monoclinic RbK2GaI4 (rubidium potassium gallium iodide) (space group No. 10) / r²SCAN+rVV10 / electron effective mass along [010] 0.33 m_e / me* (9° from a*) 0.88 m_e / effective electron mass at 9° to the c direction 1.9 m_e
orthorhombic K4SrSi3O9 (space group No. 40) / r²SCAN / electron effective mass along [010] 0.48 m_e / conduction-band effective mass along c 0.49 m_e / a-axis electron effective mass 0.49 m_e
monoclinic MgCoF5 (magnesium cobalt fluoride) (space group No. 15) / r²SCAN+U / electron effective mass in a direction tilted 13 degrees from the a axis 49 m_e
Y2Ag5F12 (space group C2/m) / r²SCAN / electron effective mass along [010] 12 m_e
orthorhombic RbCuH2 (rubidium copper hydride) (space group No. 70) / r²SCAN / a-axis electron effective mass 0.26 m_e / electron effective mass along [010] 0.52 m_e / conduction-band effective mass along c 0.78 m_e
orthorhombic Rb2TeS2 (space group No. 36) / r²SCAN+rVV10 / a-axis electron effective mass 0.33 m_e / conduction-band effective mass along c 0.54 m_e / electron effective mass along [010] 41 m_e
orthorhombic Sr2GaAlSe5 (strontium gallium aluminum selenide) (space group No. 36) / r²SCAN+rVV10 / a-axis electron effective mass 0.16 m_e / conduction-band effective mass along c 0.66 m_e / electron effective mass along [010] 3.9 m_e
tetragonal NiSnTaO6 (nickel tin tantalum oxide) (space group No. 102) / r²SCAN+U / electron effective mass in the ab plane 4.3 m_e / conduction-band effective mass along c 2.6 m_e
monoclinic La2LuRhO6 (lanthanum lutetium rhodium oxide) (space group No. 14) / r²SCAN / electron effective mass in a direction tilted 2 degrees from the perpendicular to the ab plane 0.78 m_e / electron effective mass in a direction tilted 2 degrees from the a axis 2.0 m_e / electron effective mass along [010] 2.0 m_e
monoclinic MnV5O12 (manganese vanadium oxide) (space group No. 5) / r²SCAN+U / effective electron mass at 11° to the c direction 2.8 m_e / me* (11° from a*) 6.9 m_e / electron effective mass along [010] 14 m_e
triclinic TiICl2 (space group No. 2) / r²SCAN+U+rVV10 / me* at 11° from b 3.6 m_e / me* (14° from a*) 5.1 m_e / electron effective mass in a direction tilted 6 degrees from the perpendicular to the ab plane 25 m_e
monoclinic Sr2Mg3F10 (strontium magnesium fluoride) (space group No. 12) / r²SCAN / electron effective mass along [010] 0.50 m_e / electron effective mass in a direction tilted 28 degrees from the perpendicular to the ab plane 0.51 m_e / electron mass 9° off the [10−1] direction 0.56 m_e
rhombohedral lunar caustic (AgNO3) (space group No. 167) / r²SCAN / electron effective mass in the ab plane 1.8 m_e / conduction-band effective mass along c 13 m_e
Li8CoO6 (space group P63cm) / r²SCAN+U / electron effective mass in the ab plane 40 m_e / conduction-band effective mass along c 43 m_e
monoclinic TlLaBr4 (thallium lanthanum bromide) (space group No. 15) / r²SCAN+rVV10 / effective electron mass at 5° to the c direction 8.7 m_e
monoclinic RbAgS3 (rubidium silver sulfide) (space group No. 15) / r²SCAN+rVV10 / conduction-band effective mass along the [101] axis 0.30 m_e / electron effective mass along [010] 0.54 m_e / electron mass 12° off the [10−1] direction 1.0 m_e